[r2SCAN meta-GGA] La3Ir2Ge3 (Cmcm): product of resistivity and electron mean free path along the least favourable axis = 53.9 ×10⁻¹⁶ Ω m²